We ran OFR2 on NbW₃ in Immm and found that its V/N is 16 A^3/atom.

When Y₈Si₃Ge₅O₂₈ in P1 is calculated with r²SCAN (remark: doubtful: the cell isn't fully relaxed), the polycrystalline transverse sound velocity is 3.644 km s⁻¹ and the θD from the mean sound velocity is 519.8 K.

We ran HSE on IrRhAl₂ (110) in Fm-3m (4.2 Å thick) and found that its calculated bandgap is 0.0 eV.

When Nb substituting for W in hexagonal WC in P-6m2 (1 in 18) is calculated with optPBE-vdW (remark: doubtful: it includes the strain energy of another functional's geometry), the substitutional energy is -0.1 eV.

When a neutral Al antisite on the Ga site (Al_Ga) (site 2 of 2) in Ga₆AlSb₇ in R3 (28-atom cell, μi = μi(pure element)) is calculated with PET-OMat-S (machine-learned potential), the formation energy E_f is 0.0 eV.

When Ir₃Ni (110) in P4/mmm (3.8 Å thick) is calculated with r²SCAN, the γ_surf is 3.0 J/m².

We ran r²SCAN on a neutral Ga antisite on the La site (Ga_La) in La₂YGaN in P4/mmm (30-atom supercell) and found that its density of states within about 0.4 eV of the Fermi energy is 0.564 states/eV per atom.

We ran LAK on SrGaAlS₄ (101) in P4/nbm (9.2 Å thick) and found that its conduction band minimum below the vacuum level is 3.2 eV.